Computed values

the transition state for diffusion of B into the stepped Rh(211) surface, 1.4 B atoms/nm², between its most stable site on the surface and that up to 2.15 Å deep
functional: rev-vdW-DF2
height of B above the clean surface's top atoms: -1.45 Å
distance from B to the nearest Rh: 1.88 Å
Bader charge of B: 0.57 e

B(ads) on the W (100) facet, lowest-energy site at a coverage of 1.2 B/nm²
functional: rev-vdW-DF2
height of B above the clean surface's top atoms: 0.73 Å
distance from B to the nearest W: 2.25 Å
Bader charge of B: -0.90 e